DFT results

| Compound | Symmetry | Case | Method | Remark | Valence band maximum below the vacuum level [eV] |
|---|---|---|---|---|---|
| Ba3GeO | I4/mcm | (100) surface, terminated by Ba over BaGeO, from the bulk band edges | HSE06 | The ionisation energy lies outside the usual range, so it may be wrong | 1.56 |